First-principles data

Crystal	Space group	Method	Result
orthorhombic CrSi<sub>2</sub>	Fddd, #70	r²SCAN	rms displacement along one axis at 0 K (Cr) 0.034 Å; rms displacement along one axis at 0 K (Si) 0.044 Å
AuCu3-type TmTl<sub>3</sub>	-	r²SCAN	rms displacement along one axis at 0 K (Tm) 0.041 Å; rms displacement along one axis at 0 K (Tl) 0.039 Å
half-Heusler DyPtBi	-	r²SCAN	rms displacement along one axis at 0 K (Dy) 0.032 Å; rms displacement along one axis at 0 K (Pt) 0.033 Å; rms displacement along one axis at 0 K (Bi) 0.030 Å
rhombohedral Sc<sub>6</sub>MoO<sub>12</sub>	R-3, #148	r²SCAN	rms displacement along one axis at 0 K (Sc) 0.042 Å; rms displacement along one axis at 0 K (Mo) 0.031 Å; rms displacement along one axis at 0 K (O) 0.055 Å
CaCl2-type CaBr<sub>2</sub>	Pnnm, #58	r2SCAN+rVV10	rms displacement along one axis at 0 K (Ca) 0.057 Å; rms displacement along one axis at 0 K (Br) 0.055 Å
monoclinic La<sub>4</sub>N<sub>2</sub>Te<sub>3</sub>	C2/m, #12	r2SCAN+rVV10	rms displacement along one axis at 0 K (La) 0.036 Å; rms displacement along one axis at 0 K (N) 0.060 Å; rms displacement along one axis at 0 K (Te) 0.041 Å
rhombohedral Sr<sub>3</sub>Cr(BO<sub>3</sub>)<sub>3</sub>	R-3, #148	r2SCAN+U	rms displacement along one axis at 0 K (Sr) 0.039 Å; rms displacement along one axis at 0 K (Cr) 0.037 Å; rms displacement along one axis at 0 K (B) 0.052 Å; rms displacement along one axis at 0 K (O) 0.057 Å
chalcopyrite CuFeS<sub>2</sub>	-	r²SCAN	rms displacement along one axis at 0 K (Cu) 0.052 Å; rms displacement along one axis at 0 K (Fe) 0.047 Å; rms displacement along one axis at 0 K (S) 0.051 Å
monoclinic Tl<sub>2</sub>TeI<sub>6</sub>	P2<sub>1</sub>/c, #14	r2SCAN+rVV10	rms displacement along one axis at 0 K (Tl) 0.053 Å; rms displacement along one axis at 0 K (Te) 0.042 Å; rms displacement along one axis at 0 K (I) 0.051 Å
CaIrO3	Pnma	r²SCAN	rms displacement along one axis at 0 K (Ca) 0.047 Å; rms displacement along one axis at 0 K (Ir) 0.025 Å; rms displacement along one axis at 0 K (O) 0.055 Å
monoclinic Ba<sub>2</sub>GaGeN	P2<sub>1</sub>/m, #11	r2SCAN+rVV10	rms displacement along one axis at 0 K (Ba) 0.040 Å; rms displacement along one axis at 0 K (Ga) 0.044 Å; rms displacement along one axis at 0 K (Ge) 0.046 Å; rms displacement along one axis at 0 K (N) 0.068 Å
Fe3Pd5	Cmmm	r²SCAN	rms displacement along one axis at 0 K (Fe) 0.045 Å; rms displacement along one axis at 0 K (Pd) 0.036 Å
orthorhombic CsLa<sub>2</sub>CuSe<sub>4</sub>	Cmcm, #63	r2SCAN+rVV10	rms displacement along one axis at 0 K (Cs) 0.045 Å; rms displacement along one axis at 0 K (La) 0.037 Å; rms displacement along one axis at 0 K (Cu) 0.054 Å; rms displacement along one axis at 0 K (Se) 0.045 Å
monoclinic Sc<sub>3</sub>Te<sub>2</sub>S<sub>2</sub>	C2/m, #12	r²SCAN	rms displacement along one axis at 0 K (Sc) 0.049 Å; rms displacement along one axis at 0 K (Te) 0.038 Å; rms displacement along one axis at 0 K (S) 0.050 Å
rhombohedral BaPtF	R-3m, #166	r²SCAN	rms displacement along one axis at 0 K (Ba) 0.039 Å; rms displacement along one axis at 0 K (Pt) 0.032 Å; rms displacement along one axis at 0 K (F) 0.071 Å
orthorhombic Y<sub>3</sub>RuO<sub>7</sub>	Amm2, #38	r²SCAN	rms displacement along one axis at 0 K (Y) 0.037 Å; rms displacement along one axis at 0 K (Ru) 0.030 Å; rms displacement along one axis at 0 K (O) 0.058 Å
rhombohedral ZnFeTi(PO<sub>4</sub>)<sub>3</sub>	R3c, #161	r2SCAN+U	rms displacement along one axis at 0 K (Zn) 0.050 Å; rms displacement along one axis at 0 K (Fe) 0.039 Å; rms displacement along one axis at 0 K (Ti) 0.038 Å; rms displacement along one axis at 0 K (P) 0.039 Å; rms displacement along one axis at 0 K (O) 0.059 Å
monoclinic Y<sub>2</sub>AlVO<sub>6</sub>	P2<sub>1</sub>/c, #14	r2SCAN+U	rms displacement along one axis at 0 K (Y) 0.035 Å; rms displacement along one axis at 0 K (Al) 0.042 Å; rms displacement along one axis at 0 K (V) 0.035 Å; rms displacement along one axis at 0 K (O) 0.053 Å
orthorhombic NbNiB<sub>2</sub>	Pnma, #62	r²SCAN	rms displacement along one axis at 0 K (Nb) 0.031 Å; rms displacement along one axis at 0 K (Ni) 0.036 Å; rms displacement along one axis at 0 K (B) 0.054 Å
tetragonal Cs<sub>7</sub>Cd<sub>3</sub>Br<sub>13</sub>	I4/mcm, #140	r2SCAN+rVV10	rms displacement along one axis at 0 K (Cs) 0.055 Å; rms displacement along one axis at 0 K (Cd) 0.048 Å; rms displacement along one axis at 0 K (Br) 0.060 Å
orthorhombic ScAsO<sub>4</sub>	Cmcm, #63	r²SCAN	rms displacement along one axis at 0 K (Sc) 0.043 Å; rms displacement along one axis at 0 K (As) 0.035 Å; rms displacement along one axis at 0 K (O) 0.057 Å
cubic Cr<sub>3</sub>Ga	Pm-3n, #223	r²SCAN	rms displacement along one axis at 0 K (Cr) 0.044 Å; rms displacement along one axis at 0 K (Ga) 0.040 Å
cubic TaW<sub>7</sub>	Im-3m, #229	r²SCAN	rms displacement along one axis at 0 K (Ta) 0.025 Å; rms displacement along one axis at 0 K (W) 0.025 Å
orthorhombic La<sub>3</sub>Ir	Pnma, #62	r²SCAN	rms displacement along one axis at 0 K (La) 0.043 Å; rms displacement along one axis at 0 K (Ir) 0.042 Å